Calculated properties

| Compound | Symmetry | System | Theory | Remark | Result |
|---|---|---|---|---|---|
| α-quartz SiO2 | P3221 | Mg on Si's site next to a vacancy of O, net spin 0 μB at charge 0 and 1 μB at charge -1, in a metastable form at charge 0 | DFT (r2SCAN) | it has rearranged away from the named sites; such energies were too low in their lab check | vertical transition energy for radiative electron capture, initial charge state 0 0.49 eV; vertical optical ionization energy, electron to the conduction band, initial charge state -1 5.47 eV; vertical emission energy for recombination of a valence band hole with the defect in charge state -1 1.14 eV; Franck-Condon photoionization energy for hole release from charge 0 6.12 eV |
| wz-ZnS with a cation-site Cd concentration of 16.7% | - | fully relaxed Zn40Cd8S48 supercell, one special quasi-random structure | r²SCAN+rVV10 | - | average Born dynamical charge of Zn transverse to the c axis 1.95 e; average Born effective charge of Zn along the c axis 2.04 e; average Born dynamical charge of Cd transverse to the c axis 2.05 e; average Born effective charge of Cd along the c axis 2.15 e; average Born dynamical charge of S transverse to the c axis -1.96 e; average Born effective charge of S along the c axis -2.06 e |
| HZO | Pc | hydrogen at an interstitial site paired with a missing oxygen atom, 2Hf+1Zr-coordinated O site (mean 2.11 Å), net spin polarization 1 μB in the +2 charge state and 0 μB in the +1 charge state, +1 state taken in its metastable configuration | DFT (r2SCAN) | one charge is never the lowest (negative U); the pair isn't bound at some charges | total mass-weighted distortion ΔQ (+2/+1) 2.74 amu^½ Å; maximum atomic displacement between charge states +2 and +1 0.13 Å |
| monoclinic HfO2 | P21/c | In on Hf's site next to interstitial H, charge -1, spin 1/2, about C1 symmetry, nucleus: Hf with 7 O at 2.05 to 2.23 Å, 3.35 Å from the atom with the most spin | hybrid DFT (HSE06) | hardly checked against measurements for such a metal; this charge is never the stable one; the orbital term is left out, and may be large; the isotropic part lacks core polarization | hafnium-177 hyperfine interaction tensor eigenvalue closest to zero 16.2 MHz; principal component of A(¹⁷⁷Hf) with the second-largest magnitude 18.8 MHz; ¹⁷⁷Hf HFC principal value Aii (greatest in magnitude) 19.0 MHz |
| In-Ga-Zn oxide (amorphous, 1:1:2 metal atomic ratio) | - | O atom (bonded to 1 In and 3 Zn at 2.01 to 2.13 Å), sample 7, generated by quenching, no defect introduced | HSE06 on r²SCAN geometries | such values missed their lab check; a learned potential made the glass | nuclear quadrupole coupling constant C_Q of ¹⁷O -1.98 MHz |
| the gas-phase dissociative ionization e⁻ + MgCp(OtBu) → MgCp + OtBu⁺ (rearranged) + 2 e⁻ | - | - | PBE0-D3(BJ)//ωB97X-D3(BJ) | not checked against measurements | 0 K thermochemical threshold energy 9.81 eV |
| protonolysis reaction Sc(CH3O)2Br(g) + CH3OH(g) → Sc(CH3O)3(g) + HBr(g) | - | - | collision-limit rate theory on CCSD(T)//ωB97X-D3(BJ) | the same calculation in ωB97M-V missed its lab check on rates; no saddle was found, and the real rate may be far lower | upper bound on log10 k_HPL at 100 °C (k in cm³/molecule/s) -16.4; upper bound on log10 k_HPL at 200 °C (k in cm³/molecule/s) -15.0; upper bound on log10 k_HPL at 300 °C (k in cm³/molecule/s) -14.1; upper bound on log10 k_HPL at 400 °C (k in cm³/molecule/s) -13.5 |
| rhombohedral bismuth selenide | R-3m | cerium atom occupying a bismuth lattice site, at chemical potentials of 0 eV (Ce) and 0 eV (Bi) with respect to the elemental reference phases | r²SCAN+rVV10 with HSE06 band edges + a polaron self-interaction correction | not checked against measurements | E_f(q = 0, EF = E_VBM) -4.08 eV; defect formation energy at mid-gap -4.08 eV |
| Zn-decorated Σ7(321)/[-111] STGB in fcc-Rh | - | substitutional solute on the Rh site, 1.23 atoms nm⁻² | PBEsol + Landauer transport | the same calculation in r2SCAN missed its lab check on pure metals' clean boundaries; may not be converged | solute-induced increase in specific grain boundary resistance -0.009 fΩ m²; specific resistance 0.498 fΩ m²; mean electron reflection probability 53.4 %; areal Landauer conductance 1.071 ×10¹⁵ S/m² |
| luzonite Ga3AlAs4 | P-43m | P on As's site, an ordered alloy, with the pure elements as reservoirs | r²SCAN with HSE06 band edges | not checked against measurements | defect formation energy at mid-gap -0.12 eV; preferred defect charge q with the electron chemical potential at mid-gap 0.00 e |
| amorphous In-Ga-Zn oxide (In:Ga:Zn = 1:4:1) | - | O atom (bonded to 2 In, 1 Ga and 1 Zn at 1.85 to 2.34 Å), defect-free, quenched sample 5 | HSE06 on r²SCAN geometries | such values missed their lab check; a learned potential made the glass | nuclear quadrupole coupling constant C_Q of ¹⁷O 3.80 MHz |
| diamond(100)-(2×1), with one F on each dimer atom | - | etch step F(g) → F (on the site's own C), with the surface's C-C parted (the first reaction of F• near the C-C back bond of (*C)2(*CF)CF), 1.01 nm² cell | transition-state theory on HSE06-D3(BJ)//r²SCAN+rVV10 with a CCSD(T) cluster correction | this method missed its lab check on barriers; another bond may react more easily; semilocal DFT tends to lower or remove radicals' barriers | log10 of the rate in s⁻¹ at which a free site reacts over the barrier with the gas at 1 Torr, 25 °C -48.6; log10 of the rate in s⁻¹ at which a free site reacts over the barrier with the gas at 1 Torr, 250 °C -26.1; log10 of the rate in s⁻¹ at which a free site reacts over the barrier with the gas at 1 Torr, 600 °C -14.2 |
| orthorhombic titanium disilicide | Fddd | Zr randomly substituted for Ti, 6.2 defects per 100 lattice sites, i.e. 19% of the Ti sublattice | DFT (PBEsol) | - | volumetric mass density 4.35 g/cm3; (V − V_perfect)/V_perfect at equal number of lattice sites (uncertainty ≥ 0.5 pp) 3.6 % |
| wet-etch step in which aqueous HF2⁻ breaks the Ta-O bond of the Ta2O5 cluster model TaO(OH)2-OTaO(OH)2 | - | 2 additional explicit water molecules, 1 M etchant, pathway in which the metal first binds the incoming group | PBE0-D3(BJ)/SMD//B3LYP-D4 | this method missed its lab check; the metal has fewer neighbors than in many solids, so may react far more easily than its film; the metal may hold too few waters; ωB97M-V's barriers on metals are below measured ones; forms with a further bridge, which can be much lower, were left out | Gibbs free energy of activation ΔG‡ at 25 °C for the greatest climb from the reactants or any previously reached minimum 63.7 kJ/mol; log10 of the Eyring rate constant per bond (s⁻¹) at 25 °C and 1 M etchant 1.6 |
| cubic purple plague | Fm-3m | interstitial phosphorus (P_i) diffusion, P replacing Au at rest, the Au atom kicked out, gas reference PH3 and H2 at 1 bar each, dilute, no compounds formed | RPBE + harmonic transition-state theory on rescaled r²SCAN geometries and vibrations | not checked against measurements; the lowest interstitial has a host atom off its site, which may take a high barrier to reach; in the undisturbed crystal it would dissolve less, bind to vacancies more strongly and perhaps move faster; reaching this path from the most stable site may cost more | log10 permeability in atoms/(m·s) at 100 °C -13.3; log10 permeability in atoms/(m·s) at 400 °C 3.3; log10 permeability in atoms/(m·s) at 800 °C 11.1 |
| wurtzite AlN | P63mc | Li on Al's site next to a vacancy of N, charge -2, spin 1/2, about Cs symmetry, nucleus: Al with 4 N at 1.86 to 1.91 Å, 5.86 Å from the atom with the most spin, mean of 2 alike | r²SCAN on HSE06 geometries | - | ²⁷Al CQ -3.27 MHz; local spin population from Voronoi analysis 0.009 electrons |
| pristine W(110) | - | F atom (bonded to N; one of 3 alike) of intact adsorbed NF3, coverage = 0.88/nm2 | r²SCAN on r²SCAN+rVV10 geometries | at best metastable, as a reacted form is lower | ground-state Bader charge of F -0.30 e; Bader charge of F with the core hole (hole charge included) 0.11 e; Bader electron gain ΔN of the adsorbate in response to core ionization (overestimates the transferred charge) 0.85; full span of initial-state F 1s XPS shifts within the set of like atoms (highest − lowest) 0.08 eV |
| excess oxygen atom in a-Ni60Nb40 | - | mean of the supercells, without zero-point correction | DFT (r2SCAN) | not checked against measurements; an unconverged hop may be higher; a most stable site has a host atom moved to another place, and a lower one may have been missed; for H in metallic glasses such barriers are mostly above the measured ones; a learned potential made the glass | diffusion activation energy 1.69 eV |
| In-Ga-Zn oxide (amorphous, 2:3:1 metal atomic ratio) | - | Ga atom (bonded to 4 O at 1.84 to 1.91 Å), sample 4, generated by quenching, no defect introduced | DFT (r2SCAN) | such values missed their lab check; a learned potential made the glass | NQCC C_Q for Ga-71 12.2 MHz; quadrupolar asymmetry parameter ηQ 0.88 |
| hexagonal vanadium disilicide | P6222 | bromine at an interstitial site, Br_Si plus the kicked-out Si atom, p_HBr = p_H2 = 1 bar, competing compounds not considered | RPBE on rescaled r²SCAN geometries | not checked against measurements; the lowest interstitial has a host atom off its site, which may take a high barrier to reach; in the undisturbed crystal it would dissolve less, bind to vacancies much more strongly and perhaps move faster | base-10 logarithm of the solid solubility of bromine at 100 °C in atoms per matrix atom -118.8; base-10 logarithm of the solid solubility of bromine at 400 °C in atoms per matrix atom -68.1; base-10 logarithm of the solid solubility of bromine at 800 °C in atoms per matrix atom -44.6 |
| Al(CH3CH(CH2)CH3)2Cl on the Al termination of NiAl(100) | - | - | detailed balance with unit sticking on RPBE//rev-vdW-DF2 | the same calculation in rev-vdW-DF2 missed its lab check on binding energies | desorption rate constant at 200 °C, log10(k/s⁻¹) 10.9; desorption rate constant at 300 °C, log10(k/s⁻¹) 12.2; desorption rate constant at 400 °C, log10(k/s⁻¹) 13.1 |
| Ge-doped monoclinic Hf0.75Zr0.25O2 (P21/c) with 6.25% of cation sites substituted | - | fully relaxed Hf23Zr7Ge2O64 supercell, one special quasi-random structure | r²SCAN+rVV10 | - | effective coordination of O atoms 3.3; average bond length lav of O 2.107 Å |
| orthorhombic Sb2Se3 | Pnma | Ti on Sb's site, on the 4c site with 5 Se neighbours at a mean 2.84 Å | hybrid DFT (HSE06) | a lower state may be missing; less sure for a partly filled d or f shell; this method missed its lab check | donor level (0/+1) above Ev 0.88 eV; donor level (0/+1) below Ec 0.56 eV |
| gaseous N2H4 | - | name: hydrazine | binary-encounter-Bethe (BEB) theory on G0W0 levels//ωB97X-D3(BJ) | this method missed its lab check | peak value of the total electron ionisation cross-section Q_ion 5.70 Å² |